First-principles data

Task: estimate the r2SCAN meta-GGA result for AlCuNiMn (F-43m, cubic).
Answer: net spin moment 1.02 Bohr magnetons per atom

Task: estimate the r2SCAN meta-GGA result for SnTa6Si (Pm-3, cubic).
Answer: net spin moment 0.00 Bohr magnetons per atom